At the HSE06-D3(BJ)//r2SCAN+rVV10 level, the reaction C4H11O3Si* + H* → C4H10 + H2O3Si* at a full inhibitor layer of butyltrihydroxysilane (bound by Si(nBu)(OH)3 → SiC4H11O3* + H*; 2.8 per nm²) on methylated amorphous SiO<sub>2</sub> with 2.8 Si-CH<sub>3</sub>/nm² and 1.4 OH/nm² (model of SiOCH) (1.45 nm² periodic slab model) (remark: r2SCAN+rVV10 missed its lab check on layers' densities and losses; one patch of a glass that a learned potential made; the slab may have a lower form) shows an energy barrier of 2.68 eV, a ΔE<sub>rxn</sub> to the adsorbed products of -0.84 eV, a reaction energy with products at infinite separation of -0.39 eV and an energy required to desorb the gaseous product of 0.45 eV.
According to HSE06-D3(BJ)//r2SCAN+rVV10 with a ωB97M-V cluster correction, the reaction SnH4(g) + H* → SnH3* + H2(g) (exchange with a surface group; the two bonds swap partners) at a surface Si atom that is rebonded to a step on hydrogen-covered silicon (001)-2×1 surface containing rebonded SB steps (4.73 nm² simulation cell) (remark: not checked against measurements; a lower path may exist) has a barrier height referenced to the adsorbed state of 2.55 eV, an E<sub>TS</sub> − E(separated reactants) of 2.20 eV, a reverse activation energy from the adsorbed products of 2.70 eV and an E<sub>a</sub>,overall incl. desorption (largest energy increase from any state to a later one) of 2.55 eV.